Simulation summary

Task: estimate the a mean-field microkinetic model on rev-vdW-DF2 (worse than guessing on published processes) result for the CoCl₂/purge/Al(N(CH₃)₂)3/purge/H₂/purge sequence for thermal ALD of CoAl on Al/Co-terminated CoAl(110) (doses: 10 Pa for 2 s then 100 Pa for 10 s then 100 Pa for 10 s, with 5 s purges) (remark: this model missed its lab check; growth from the precursor alone may be false; unlimited, CVD-like growth from an endless supply of gas, with solid C favoured; the amount may depend on the film's assumed reach).
Answer: net Al deposition per ALD cycle at 300 °C 40 atoms/nm² and net Co deposition per ALD cycle at 300 °C 37 atoms/nm²

Task: estimate the a mean-field microkinetic model on optB88-vdW//rev-vdW-DF2 (worse than guessing on published processes) result for thermal ALD of RhAl on Al/Rh-terminated RhAl(110) from RhCp(CO)2, then AlH(CH3)2 (doses: 10 Pa for 2 s then 100 Pa for 10 s, with 5 s purges) (remark: this model missed its lab check; the model has no sink for the precursor's carbon, so any that stays limits growth; growth, off the film's composition, with solid C favoured; the co-reactant alone keeps depositing its own metal).
Answer: net Al deposition per ALD cycle at 300 °C 13 atoms/nm² and net Rh deposition per ALD cycle at 300 °C 0.16 atoms/nm²

Task: estimate the a mean-field microkinetic model on rev-vdW-DF2 (worse than guessing on published processes) result for IrAl growth by thermal ALD from iridium acetylacetonate, Ir(acac)3, and then Al(CH₃)₃ on IrAl(110) with Al/Ir termination (doses: 10 Pa for 2 s then 100 Pa for 10 s, with 5 s purges, acac: acetylacetonate) (remark: this model missed its lab check; the model has no sink for the precursor's carbon, so any that stays limits growth; the cycles deposit an excess of the co-reactant's metal, with solid C favoured; the co-reactant alone keeps depositing its own metal).
Answer: net Al deposition per ALD cycle at 300 °C 1.3 atoms/nm², net Ir deposition per ALD cycle at 300 °C 0.00 atoms/nm², net Al deposition per ALD cycle at 400 °C 32 atoms/nm² and net Ir deposition per ALD cycle at 400 °C 0.00 atoms/nm²

Q: What does a mean-field microkinetic model on r²SCAN+rVV10//rev-vdW-DF2 (worse than guessing on published processes) give for thermal ALD of CuAl2 on Al-terminated θ-CuAl2(001) from [CuCl]3, then Al(C2H5)3 (doses: 10 Pa for 2 s then 100 Pa for 10 s, with 5 s purges) (remark: this model missed its lab check; growth from the precursor alone may be false; saturation is unsure, as dense layers rebuild the surface; self-limited growth, off the film's composition, with solid C favoured; the amount may depend on the film's assumed reach)?
A: The net Al deposition per ALD cycle at 300 °C is 4.9 atoms/nm² and the net Cu deposition per ALD cycle at 300 °C is 14 atoms/nm².

Task: estimate the a mean-field microkinetic model on rev-vdW-DF2 (worse than guessing on published processes) result for thermal ALD of TiAl on Al-terminated γ-TiAl(110) from Ti(N(CH3)2)4, then AlI3, then H2 (doses: 10 Pa for 2 s then 100 Pa for 10 s then 100 Pa for 10 s, with 5 s purges) (remark: this model missed its lab check; the model has no sink for the precursor's carbon, so any that stays limits growth; saturation is unsure, as dense layers rebuild the surface; etching, with solid C favoured; that may be false, as this functional puts deposition too far uphill; the amount may depend on the film's assumed reach).
Answer: net Al deposition per ALD cycle at 400 °C -7.5 atoms/nm² and net Ti deposition per ALD cycle at 400 °C -7.5 atoms/nm²

Task: estimate the a mean-field microkinetic model on r²SCAN+rVV10//rev-vdW-DF2 (worse than guessing on published processes) result for thermal ALD of RuAl on Al-terminated RuAl(100) from Ru(C6H6)(chd), then Al(CH3)2Cl, then H2 (doses: 10 Pa for 2 s then 100 Pa for 10 s then 100 Pa for 10 s, with 5 s purges, chd: 1,3-cyclohexadiene) (remark: this model missed its lab check; growth from the precursor alone may be false; the model has no sink for the precursor's carbon, so any that stays limits growth; no growth of RuAl, with solid C favoured; that may be false, as this functional puts deposition too far uphill).
Answer: net Al deposition per ALD cycle at 100 °C 0.00 atoms/nm² and net Ru deposition per ALD cycle at 100 °C 0.00 atoms/nm²

Q: What does a mean-field microkinetic model on RPBE//rev-vdW-DF2 (worse than guessing on published processes) give for NiCl₂/Al(CH₃)₃ thermal ALD of NiAl (NiCl₂ dosed first) on Al/Ni-terminated NiAl(110) (doses: 10 Pa for 2 s then 100 Pa for 10 s, with 5 s purges) (remark: this model missed its lab check; growth from the precursor alone may be false; saturation is unsure, as dense layers rebuild the surface; no growth of NiAl; that may be false, as this functional puts deposition too far uphill; not yet steady)?
A: The net Al deposition per ALD cycle at 100 °C is 0.00 atoms/nm² and the net Ni deposition per ALD cycle at 100 °C is 0.14 atoms/nm².

Task: estimate the a mean-field microkinetic model on RPBE//rev-vdW-DF2 (worse than guessing on published processes) result for thermal Al₃Ti ALD with the TiCl₄–Al(N(CH₃)₂)3–H₂ pulse sequence on the Al-terminated Al₃Ti(110) starting surface (doses: 10 Pa for 2 s then 100 Pa for 10 s then 100 Pa for 10 s, with 5 s purges) (remark: this model missed its lab check; saturation is unsure, as dense layers rebuild the surface; no growth of Al3Ti, with solid TiC favoured; that may be false, as this functional puts deposition too far uphill).
Answer: net Al deposition per ALD cycle at 100 °C -0.12 atoms/nm² and net Ti deposition per ALD cycle at 100 °C -0.041 atoms/nm²

Q: What does a mean-field microkinetic model on optB88-vdW//rev-vdW-DF2 (worse than guessing on published processes) give for thermal ALD of Al3Sc on Al/Sc-terminated Al3Sc(111) from Sc(N(CH3)2)3, then Al(CH3CH(CH2)CH3)3 (doses: 10 Pa for 2 s then 100 Pa for 10 s, with 5 s purges) (remark: this model missed its lab check; growth from the precursor alone may be false; the model has no sink for the precursor's carbon, so any that stays limits growth; saturation is unsure, as dense layers rebuild the surface; the cycles deposit an excess of the co-reactant's metal, with solid AlN favoured; the co-reactant alone keeps depositing its own metal)?
A: The net Al deposition per ALD cycle at 200 °C is 160 atoms/nm², the net Sc deposition per ALD cycle at 200 °C is 0.00 atoms/nm², the net Al deposition per ALD cycle at 300 °C is 21000 atoms/nm², the net Sc deposition per ALD cycle at 300 °C is 0.050 atoms/nm², the net Al deposition per ALD cycle at 400 °C is 100000 atoms/nm² and the net Sc deposition per ALD cycle at 400 °C is 0.013 atoms/nm².

Task: estimate the a mean-field microkinetic model on optB88-vdW//rev-vdW-DF2 (worse than guessing on published processes) result for the Al₃Ta thermal ALD recipe (pulse 1: TaCp(CO)4, pulse 2: Al(C₂H₅)₃, substrate: Al-terminated Al₃Ta(110)) (doses: 10 Pa for 2 s then 100 Pa for 10 s, with 5 s purges) (remark: this model missed its lab check; the model has no sink for the precursor's carbon, so any that stays limits growth; no growth of Al3Ta, with solid C favoured; that may be false, as this functional puts deposition too far uphill; the co-reactant alone keeps depositing its own metal).
Answer: net Al deposition per ALD cycle at 200 °C 0.00 atoms/nm² and net Ta deposition per ALD cycle at 200 °C 0.00 atoms/nm²